Simulation summary

compound; symmetry; functional; result
hexagonal CuSi3Th2; P-6m2, hexagonal; DFT-r2SCAN; "interband part of Im ε(ω) at a photon energy of 3 eV 14; interband part of Im ε(ω) at a photon energy of 5 eV 9.6"
orthorhombic Al2Fe3Mn; Cmmm, orthorhombic; DFT-r2SCAN; "interband part of Im ε(ω) at a photon energy of 3 eV 12; interband part of Im ε(ω) at a photon energy of 5 eV 8.1"
tetragonal Ca5GaMg4; P4/mmm, tetragonal; DFT-r2SCAN; "interband part of Im ε(ω) at a photon energy of 3 eV 5.8; interband part of Im ε(ω) at a photon energy of 5 eV 2.2"
tetragonal Ga2HfTa2; P4/mbm, tetragonal; DFT-r2SCAN; "interband part of Im ε(ω) at a photon energy of 3 eV 14; interband part of Im ε(ω) at a photon energy of 5 eV 11"
monoclinic AsNSn; P21/c, monoclinic; r2SCAN+rVV10; "interband part of Im ε(ω) at a photon energy of 0.5 eV 0.17; interband part of Im ε(ω) at a photon energy of 0.75 eV 0.12; interband part of Im ε(ω) at a photon energy of 1 eV 0.70; interband part of Im ε(ω) at a photon energy of 1.25 eV 1.8; interband part of Im ε(ω) at a photon energy of 1.5 eV 5.6; interband part of Im ε(ω) at a photon energy of 2 eV 20"
hexagonal NiPbSc; P-62m, hexagonal; DFT-r2SCAN; "interband part of Im ε(ω) at a photon energy of 3 eV 20; interband part of Im ε(ω) at a photon energy of 5 eV 8.5"
tetragonal AgInLa2; P4/mmm, tetragonal; DFT-r2SCAN; "interband part of Im ε(ω) at a photon energy of 3 eV 8.9; interband part of Im ε(ω) at a photon energy of 5 eV 5.3"
orthorhombic Ag2MgZn10; Fmmm, orthorhombic; DFT-r2SCAN; "interband part of Im ε(ω) at a photon energy of 3 eV 9.7; interband part of Im ε(ω) at a photon energy of 5 eV 2.2"
orthorhombic Ga6PtRh5; Immm, orthorhombic; DFT-r2SCAN; "interband part of Im ε(ω) at a photon energy of 0.5 eV 20; interband part of Im ε(ω) at a photon energy of 0.75 eV 12; interband part of Im ε(ω) at a photon energy of 1 eV 12; interband part of Im ε(ω) at a photon energy of 1.25 eV 14; interband part of Im ε(ω) at a photon energy of 1.5 eV 14; interband part of Im ε(ω) at a photon energy of 2 eV 12"
tetragonal As3Ni4SnSr2; P-4m2, tetragonal; DFT-r2SCAN; "interband part of Im ε(ω) at a photon energy of 0.5 eV 65; interband part of Im ε(ω) at a photon energy of 0.75 eV 31; interband part of Im ε(ω) at a photon energy of 1 eV 24; interband part of Im ε(ω) at a photon energy of 1.25 eV 18; interband part of Im ε(ω) at a photon energy of 1.5 eV 13; interband part of Im ε(ω) at a photon energy of 2 eV 9.2"
monoclinic Al8CoPd2; C2/m, monoclinic; DFT-r2SCAN; "interband part of Im ε(ω) at a photon energy of 3 eV 21; interband part of Im ε(ω) at a photon energy of 5 eV 7.8"
orthorhombic Ca2GaSi; Amm2, orthorhombic; DFT-r2SCAN; "interband part of Im ε(ω) at a photon energy of 0.5 eV 2.1; interband part of Im ε(ω) at a photon energy of 0.75 eV 4.4; interband part of Im ε(ω) at a photon energy of 1 eV 8.6; interband part of Im ε(ω) at a photon energy of 1.25 eV 7.7; interband part of Im ε(ω) at a photon energy of 1.5 eV 11; interband part of Im ε(ω) at a photon energy of 2 eV 20"
tetragonal Al4Zn; I4/m, tetragonal; DFT-r2SCAN; "interband part of Im ε(ω) at a photon energy of 3 eV 7.9; interband part of Im ε(ω) at a photon energy of 5 eV 1.4"
tetragonal FeRh2Zr3; P4/mmm, tetragonal; DFT-r2SCAN; "interband part of Im ε(ω) at a photon energy of 3 eV 14; interband part of Im ε(ω) at a photon energy of 5 eV 13"
rhombohedral IrO3Sr; R-3c, rhombohedral; DFT-r2SCAN; "interband part of Im ε(ω) at a photon energy of 3 eV 5.1; interband part of Im ε(ω) at a photon energy of 5 eV 2.7"
GdCoC; P42/mmc; DFT-r2SCAN; "interband part of Im ε(ω) at a photon energy of 0.5 eV 29; interband part of Im ε(ω) at a photon energy of 0.75 eV 19; interband part of Im ε(ω) at a photon energy of 1 eV 17; interband part of Im ε(ω) at a photon energy of 1.25 eV 19; interband part of Im ε(ω) at a photon energy of 1.5 eV 18; interband part of Im ε(ω) at a photon energy of 2 eV 17"
rhombohedral Au3Pt3Zr2; R32, rhombohedral; DFT-r2SCAN; "interband part of Im ε(ω) at a photon energy of 0.5 eV 43; interband part of Im ε(ω) at a photon energy of 0.75 eV 42; interband part of Im ε(ω) at a photon energy of 1 eV 25; interband part of Im ε(ω) at a photon energy of 1.25 eV 21; interband part of Im ε(ω) at a photon energy of 1.5 eV 19; interband part of Im ε(ω) at a photon energy of 2 eV 23"
tetragonal IrS2Y3; I4/mmm, tetragonal; DFT-r2SCAN; "interband part of Im ε(ω) at a photon energy of 3 eV 8.9; interband part of Im ε(ω) at a photon energy of 5 eV 7.3"
hexagonal GaMgPr; P-62m, hexagonal; DFT-r2SCAN; "interband part of Im ε(ω) at a photon energy of 3 eV 12; interband part of Im ε(ω) at a photon energy of 5 eV 6.6"
trigonal Pt2Y3; P-3m1, trigonal; DFT-r2SCAN; "interband part of Im ε(ω) at a photon energy of 0.5 eV 39; interband part of Im ε(ω) at a photon energy of 0.75 eV 28; interband part of Im ε(ω) at a photon energy of 1 eV 22; interband part of Im ε(ω) at a photon energy of 1.25 eV 23; interband part of Im ε(ω) at a photon energy of 1.5 eV 22; interband part of Im ε(ω) at a photon energy of 2 eV 12"
hexagonal Al3NiSi2Y3; P-62m, hexagonal; DFT-r2SCAN; "interband part of Im ε(ω) at a photon energy of 0.5 eV 28; interband part of Im ε(ω) at a photon energy of 0.75 eV 9.6; interband part of Im ε(ω) at a photon energy of 1 eV 15; interband part of Im ε(ω) at a photon energy of 1.25 eV 19; interband part of Im ε(ω) at a photon energy of 1.5 eV 25; interband part of Im ε(ω) at a photon energy of 2 eV 18"
orthorhombic Al6NiRu5; Immm, orthorhombic; DFT-r2SCAN; "interband part of Im ε(ω) at a photon energy of 3 eV 10; interband part of Im ε(ω) at a photon energy of 5 eV 5.1"
triclinic AsCaP2; P-1, triclinic; DFT-r2SCAN; "interband part of Im ε(ω) at a photon energy of 3 eV 11; interband part of Im ε(ω) at a photon energy of 5 eV 12"
Sc2PtSb; Amm2; DFT-r2SCAN; "interband part of Im ε(ω) at a photon energy of 0.5 eV 18; interband part of Im ε(ω) at a photon energy of 0.75 eV 14; interband part of Im ε(ω) at a photon energy of 1 eV 16; interband part of Im ε(ω) at a photon energy of 1.25 eV 19; interband part of Im ε(ω) at a photon energy of 1.5 eV 15; interband part of Im ε(ω) at a photon energy of 2 eV 22"
tetragonal Ba2Ni; P42/mnm, tetragonal; DFT-r2SCAN; "interband part of Im ε(ω) at a photon energy of 3 eV 6.0; interband part of Im ε(ω) at a photon energy of 5 eV 1.6"
orthorhombic AsBi2La4S; Imma, orthorhombic; r2SCAN+rVV10; "interband part of Im ε(ω) at a photon energy of 3 eV 10; interband part of Im ε(ω) at a photon energy of 5 eV 8.3"
orthorhombic Cu4Ge2Sc3Si2; Immm, orthorhombic; DFT-r2SCAN; "interband part of Im ε(ω) at a photon energy of 0.5 eV 42; interband part of Im ε(ω) at a photon energy of 0.75 eV 21; interband part of Im ε(ω) at a photon energy of 1 eV 19; interband part of Im ε(ω) at a photon energy of 1.25 eV 18; interband part of Im ε(ω) at a photon energy of 1.5 eV 22; interband part of Im ε(ω) at a photon energy of 2 eV 22"
tetragonal AlAuSrZn2; I4mm, tetragonal; DFT-r2SCAN; "interband part of Im ε(ω) at a photon energy of 0.5 eV 37; interband part of Im ε(ω) at a photon energy of 0.75 eV 29; interband part of Im ε(ω) at a photon energy of 1 eV 40; interband part of Im ε(ω) at a photon energy of 1.25 eV 43; interband part of Im ε(ω) at a photon energy of 1.5 eV 31; interband part of Im ε(ω) at a photon energy of 2 eV 17"
tetragonal Pt4Sn; I4/m, tetragonal; DFT-r2SCAN; "interband part of Im ε(ω) at a photon energy of 0.5 eV 90; interband part of Im ε(ω) at a photon energy of 0.75 eV 49; interband part of Im ε(ω) at a photon energy of 1 eV 37; interband part of Im ε(ω) at a photon energy of 1.25 eV 29; interband part of Im ε(ω) at a photon energy of 1.5 eV 26; interband part of Im ε(ω) at a photon energy of 2 eV 21"
orthorhombic AuCu6Pd5; Immm, orthorhombic; DFT-r2SCAN; "interband part of Im ε(ω) at a photon energy of 3 eV 9.6; interband part of Im ε(ω) at a photon energy of 5 eV 5.8"
tetragonal As2BaNiRh; I-4m2, tetragonal; DFT-r2SCAN; "interband part of Im ε(ω) at a photon energy of 0.5 eV 41; interband part of Im ε(ω) at a photon energy of 0.75 eV 26; interband part of Im ε(ω) at a photon energy of 1 eV 16; interband part of Im ε(ω) at a photon energy of 1.25 eV 10; interband part of Im ε(ω) at a photon energy of 1.5 eV 8.3; interband part of Im ε(ω) at a photon energy of 2 eV 8.2"
tetragonal Al4Mo2Y; I4/mmm, tetragonal; DFT-r2SCAN; "interband part of Im ε(ω) at a photon energy of 0.5 eV 49; interband part of Im ε(ω) at a photon energy of 0.75 eV 41; interband part of Im ε(ω) at a photon energy of 1 eV 29; interband part of Im ε(ω) at a photon energy of 1.25 eV 24; interband part of Im ε(ω) at a photon energy of 1.5 eV 21; interband part of Im ε(ω) at a photon energy of 2 eV 17"